Compound & Space group & Theory & ΔE_f [eV per atom] & experiment \\
\hline
CaPd5C3 & P3, no. 143 & r2SCAN & -0.19 & - \\
Zr2SiO6 & C2, no. 5 & r2SCAN & -3.49 & - \\
CuAlSnF7 & P2_12_12_1, no. 19 & r²SCAN+rVV10 & -2.78 & - \\
NaIn3 & C2/m & r2SCAN & -0.21 & - \\
AuVCl6 & P-1 & r²SCAN+U+rVV10 & -0.91 & - \\
pyrite-type CoTe2 & - & r2SCAN & -0.14 & CoTe2 (Pnnm): formation enthalpy -19.5 kcal/mol (measured at 603-723 K, corrected to 298 K with estimated heat capacity change, emf cell) \\
TmTe & P63/mmc & r2SCAN & -1.43 & - \\
Ti4Cu8In3Al & Pm-3m, no. 221 & r2SCAN & -0.20 & - \\